DFT results

Compound & Symmetry & System & Functional & Result \\
\hline
K$_{2}$MgCdP$_{2}$ & P-4m2 & - & r2SCANh & calculated lowest direct band-gap energy E$_{dir}$ 1.938 eV \\
GeSi$_{5}$C$_{5}$Sn & P3m1 & under 20 GPa & rMS-RPBEl & calculated band gap E$_{g}$ 0.00 eV \\
Zr$_{4}$C$_{2}$TeSe & P-6m2 & - & HISS & calculated band gap E$_{g}$ 0.00 eV \\
PdNi$_{2}$InSb & P3m1 & under 10 GPa & AM05 & calculated band gap E$_{g}$ 0.00 eV \\
BaLaPt4 & F-43m & - & WC & density of states within about 0.2 eV of the Fermi energy 0.685 states/eV per atom \\
Pb$_{2}$O$_{3}$ & P2$_{1}$/c & under uniaxial strain of +3% in the [100] direction & TASK & calculated lowest direct band-gap energy E$_{dir}$ 1.847 eV \\
Hf$_{2}$N$_{2}$S & I4/mmm & - & DFT (r2SCAN) & maximum phonon frequency at Γ (simulation cell) 800.5 cm^-1 \\
ScNi$_{4}$Pb & Cmmm & fixed ScNi$_{4}$Ga cell & DFT (PBEsol) & frequency of the lowest Γ-point optical mode (negative values denote imaginary frequencies) -79.77 cm^-1 \\
AgPt$_{2}$Si & C2/m & - & DFT (PBEsol) & frequency of the lowest Γ-point optical mode (negative values denote imaginary frequencies) 58.50 cm^-1 \\
V2In2N & R-3m & - & hybrid DFT (HSE06) & calculated band gap E$_{g}$ 0.00 eV \\
zinc-blende InP & F-43m & +2.4% shear strain between [110] and [001] & WC & total energy per atom referenced to zero strain 1.983 meV atom⁻¹; shear component of the stress tensor 1.044 GPa \\
MgZrIrMn & F-43m & - & DFT (PBEsol) & density of states within about 0.2 eV of the Fermi energy 1.156 states/eV per atom; average Fermi velocity 2.367 10⁵ m/s; spin polarisation in the vicinity of the Fermi level -55.14 %; Voigt–Reuss–Hill shear modulus 43.95 GPa; Young's modulus (Voigt–Reuss–Hill average) 118.1 GPa; stiffness matrix element C11 146.4 GPa \\
SrGeS$_{2}$ & R-3m & - & LDA (VWN) & effective mass of electrons 0.27 m0 \\
SrSnS3 & R-3c & - & DFT (r2SCAN) & enthalpy of formation -1.18 eV/atom \\
Mg$_{2}$CdZnSe$_{4}$ & I-42m & - & hybrid DFT (HSE06) & calculated band gap E$_{g}$ 2.67 eV \\
KB$_{2}$NbO$_{6}$ & R-3 & - & DFT (PBEsol) & Voigt–Reuss–Hill shear modulus 32.52 GPa; Young's modulus (Voigt–Reuss–Hill average) 80.61 GPa; stiffness matrix element C11 193.0 GPa; stiffness matrix element C12 18.29 GPa; stiffness matrix element C13 30.28 GPa \\